With MACE-MPA-0 (machine-learned potential), we obtain for the (0001) Ag2In3 surface in P-3m1 (5.8 Å film) a surface energy σ of 0.43 J/m^2.

Calculations on the (101) NaGaTe2 surface in I4/mcm (13.0 Å film) with PET-OMat-S (machine-learned potential) yield a surface energy σ of 0.28 J/m^2.

Experiment gives TiO2 (rutile, P42/mnm) a mean surface energy of 2.2 J/m² (anhydrous surface). With DFT-PBE, we obtain for the (001) TiO2 surface in Pnma (9.0 Å film) a surface energy σ of 0.73 J/m^2.

With DFT (LDA), we obtain for the (010) surface of SnHfS3 in Pnma (7.4 Å film) (remark: doubtful: it includes the strain energy of another functional's geometry) a surface energy σ of 0.74 J/m^2.